## rhombohedral LaGaO$_{3}$ [No. 167], Mo at the Ga position, 1 out of 8
r2SCAN+D3(BJ)-ATM results
remark: doubtful: it includes the strain energy of another functional's geometry
ΔE$_{sub}$: 1.29 eV

## monoclinic Hf$_{4}$Zr$_{2}$CN$_{5}$ [No. 12], P at the N position (site 2 of 3), 1 out of 15
r2SCAN results
remark: doubtful
ΔE$_{sub}$: 3.27 eV